crystal & system & method & remark & result \\
\hline
tetragonal ZnV2O4 & zinc-site arsenic (As(Zn)), 1 of 4 replaced & HSEsol & not the ground state & electronic density of states near the Fermi level (within about 0.4 eV) 0.000 states/eV per atom; net spin magnetisation per cell 17 μB; maximum local spin moment 1.899 μB \\
rock salt HfN & - & DFT (r2SCAN) & - & electronic density of states near the Fermi level (within about 0.4 eV) 0.288 states/eV per atom \\